Computed values

We ran r2SCAN meta-GGA on LaNiZn2 (R3m) and found that its main component Vzz of the EFG tensor at La is -3.60 ×10²¹ V/m², its EFG asymmetry parameter η at the La site is 0.00, its size of the La NMR quadrupolar coupling CQ is 18.0 MHz, its highest ν_NQR(La) is 3.85 MHz, its main component Vzz of the EFG tensor at Ni is 8.75 ×10²¹ V/m² and its EFG asymmetry parameter η at the Ni site is 0.00.

We ran r²SCAN+U+rVV10 on BiCu2Br6 (P-1) and found that its Curie–Weiss temperature is 205 K.

When Co3Pt (Pmmm) is calculated with r2SCAN meta-GGA, the small-sphere absorption in water over the 400–700 nm range is 13 μm²/μm³ and the small-sphere absorption in water over the 700–1350 nm range is 3.3 μm²/μm³.

We ran r2SCAN meta-GGA on La2PdPt3Sb4 (P-4m2) and found that its ρλ product along the least favorable axis is 49.8 ×10⁻¹⁶ Ω m².

We ran r²SCAN+U+rVV10 on Sr2CoO2Br2 (I4/mmm) and found that its mean Sr Bader volume is 16.9 Å^3, its mean Co Bader volume is 10.1 Å^3, its mean O Bader volume is 13.0 Å^3 and its mean Br Bader volume is 32.8 Å^3.

When Ba5AgAu2 (I4/mcm) is calculated with r2SCAN meta-GGA, the computed band gap including spin-orbit coupling is 0.00 eV.

When HoNi4As2 (P42/mnm) is calculated with r2SCAN meta-GGA, the L* value is 75, the a* is 3, the yellowness (b*) is 5 and the C* value in CIELAB color space is 6.

We ran r²SCAN+rVV10 on La3BiTe2 (P-3m1) and found that its volume per atom is 35 Å^3/atom.

We ran r²SCAN+rVV10 on La6Ir2TeSe3 (C2/m) and found that its mean La Bader volume is 22.9 Å^3, its mean Ir Bader volume is 33.8 Å^3, its mean Te Bader volume is 38.9 Å^3 and its mean Se Bader volume is 34.6 Å^3.

When PtCu6Zn2 (C2/m) is calculated with r2SCAN meta-GGA, the reflectance at a wavelength of 450 nm is 55 %, the reflectance at a wavelength of 550 nm is 65 %, the reflectance at a wavelength of 633 nm is 76 % and the reflectance at a wavelength of 650 nm is 78 %.

When Cs3AlO3 (P2_1/c) is calculated with r2SCAN meta-GGA, the number of electrons in occupied 5p states per Cs atom is 5.9, the centre of gravity of the occupied Cs 5p states with respect to the top of the valence band is -8.00 eV, the number of electrons in occupied 3p states per Al atom is 0.8, the centre of gravity of the occupied Al 3p states with respect to the top of the valence band is -2.44 eV, the number of electrons in occupied 2p states per O atom is 5.3 and the centre of gravity of the occupied O 2p states with respect to the top of the valence band is -1.14 eV.

We ran r2SCAN meta-GGA on LiCa2PuO6 (P2_1/c) and found that its E above hull is 0.0 meV atom⁻¹, its E_coh per atom is 5.42 eV atom⁻¹, its D_calc is 5.65 g/cc and its formation energy E_f calculated with spin–orbit coupling (SOC) is -2.886 eV atom⁻¹.

We ran r2SCAN meta-GGA on La5ScIn6 (Immm) and found that its mean La Bader volume is 26.1 Å^3, its mean Sc Bader volume is 14.7 Å^3 and its mean In Bader volume is 34.5 Å^3.

When Mg3RhIn3Ge2 (P-62m) is calculated with r2SCAN meta-GGA, the imaginary part of the interband dielectric function at 3 eV is 20 and the imaginary part of the interband dielectric function at 5 eV is 6.0.

We ran r2SCAN meta-GGA on W2FeRh9 (P4/mmm) and found that its bare plasma frequency ωpl is 4.01 eV, its r.m.s. Fermi speed is 3.91 ×10⁵ m/s, its ρ0 × λ is 13.3 ×10⁻¹⁶ Ω m², its lowest Drude plasma frequency is 3.75 eV, its maximum plasma frequency is 4.14 eV and its electrical resistivity times electron mean free path (ρ·λ) for transport along the best axis is 12.2 ×10⁻¹⁶ Ω m².

We ran r2SCAN meta-GGA on ZnZr8N4 (I4/m) and found that its Re(ε) at 633 nm is 0.29 and its imaginary part of the dielectric function at 633 nm is 19.